Simulation summary

formula; system; method; remark; result
H interstitial near the SiO2/GaN(1-100) interface; depth of 1.9 Å in amorphous SiO2 from interface 2, 1 O neighbor(s) in charge state +1, 1 Si neighbor(s) in charge state -1; HISS; "one site in one model; its depth differs with its charge; the same calculation in HSE06 missed its lab check"; transition level above valence band of GaN (+1/-1) 3.52 eV
an N vacancy near the interface of Si3N4 on GaN(1-100); 2.5 Å into the amorphous Si3N4 from interface 2, at a site bonded to 3 Si; HISS; "one site in one model; one charge is only metastable; the same calculation in HSE06 missed its lab check"; transition level above valence band of GaN (0/-1) 4.19 eV